First-principles data

compound	space group	case	theory	shortest P–Se bond length, q = +3 [angstrom]	shortest P–Zn bond length, q = +1 [angstrom]	shortest P–Se bond length, q = 0 [angstrom]	shortest P–Se bond length, q = -1 [angstrom]
zinc-blende ZnSe	F-43m	interstitial P	DD-RSH-CAM	2.29	2.26	2.20	2.25